Calculated properties

Calculations on WF3 (C2/m) (+2.4% biaxial strain in the (001) plane) with LDA (VWN) yield a computed VBM–CBM gap of 0.5 eV.

With DFT-PBEsol, we obtain for orthorhombic Hf$_{2}$VN$_{3}$ (Immm) a K$_{0}$ of 265 GPa.

Calculations on monoclinic Li$_{2}$PbGeTe$_{2}$SSe (Cm) with MACE-MPA-0 (machine-learned potential) yield a K$_{0}$ of 17 GPa.

Calculations on quartz (SiO$_{2}$) (P3$_{2}$21) with DD-PBE0 yield a computed VBM–CBM gap of 10.2 eV. As measured, it has a band gap of 8.9 eV (hexagonal, direct).

With DFT-r2SCAN, we obtain for tetragonal Ca$_{2}$MgNBi (P4/mmm) a volume per atom of 21 Å^3/atom.

Calculations on tetragonal CoPd$_{3}$ (P4/mmm) (under biaxial strain of -1% in the (001) plane) with SOGGA yield a frequency of the lowest Γ-point optical mode (negative values denote imaginary frequencies) of 116.4 cm⁻¹.

With HSE06+D3, we obtain for hexagonal In$_{2}$TeSe (P-6m2) a computed VBM–CBM gap of 0.7 eV.

Calculations on monoclinic CuCdInS$_{3}$ (Cm) with DFT-PBEsol yield a G$_{VRH}$ of 22.93 GPa, a VRH Young's modulus of 62.02 GPa, a Hill-averaged Poisson ratio of 0.352, a polycrystalline longitudinal elastic wave velocity v$_{l}$ of 4.546 km/s, a transverse wave speed c$_{T}$ in a polycrystalline solid of 2.171 km/s and a Θ$_{D}$ (elastic) of 259.4 K.